Calculated properties

| Formula | Case | Theory | Remark | Result |
|---|---|---|---|---|
| the Σ3 (110)/(114)[1-10] asymmetric tilt grain boundary in diamond-cubic C | - | HSE06 hybrid DFT | not checked against measurements; may depend on the cell's size | grain boundary energy 2.693 J/m² |
| the Σ37 (743)[-111] symmetric tilt grain boundary in fcc Rh | - | RPBE | the same calculation in r2SCAN missed its lab check | grain boundary energy 1.248 J/m² |
| asymmetrical 41° grain boundary (1 0 -1 -2)/(-1 6 -5 -16) of hcp Ru | - | GGA-PBEsol | not checked against measurements | grain boundary energy 2.34 J/m² |
| the (122) twin boundary in C54 TiSi2 | with a the shortest axis and c the longest | RPBE | not checked against measurements | grain boundary energy 1.244 J/m² |
| the Σ15 (5-12)[11-2] symmetric tilt grain boundary in fluorite CoSi2 | - | RPBE | not checked against measurements; may include another fault beside the boundary; a lower structure may exist | grain boundary energy 1.176 J/m² |
| Σ35 (513)[11-2] symmetric tilt grain boundary in CsCl-type RuAl | - | RPBE | not checked against measurements | grain boundary energy 1.589 J/m² |
| the Σ5 (210)[001] symmetric tilt grain boundary in rock-salt TiC | - | r2SCAN meta-GGA | not checked against measurements | grain boundary energy 2.34 J/m²; excess volume per area 0.08 Å |
| Σ21 (111) twist grain boundary in fcc Au | - | GGA-PBEsol | the same calculation in r2SCAN missed its lab check; sensitive to the k-points | grain boundary energy 0.213 J/m² |
| Σ59 (7-13)[11-2] symmetric tilt grain boundary in bcc W | - | RPBE | the same calculation in r2SCAN missed its lab check | grain boundary energy 2.705 J/m² |
| the asymmetric 61.9° grain boundary (1 -5 5)/(-7 -1 1) (Σ17) in fcc Ir | - | RPBE | not checked against measurements | grain boundary energy 1.16 J/m² |
| Σ3 (55-7)//(-1-13) asymmetric [1-10] tilt boundary of a rock-salt MgO bicrystal | - | GGA-PBEsol | not checked against measurements | grain boundary energy 2.345 J/m² |
| (20-25) twin boundary in WC-type WC | - | r2SCAN meta-GGA | not checked against measurements; a lower structure may exist | grain boundary energy 2.906 J/m²; excess volume per area 0.15 Å |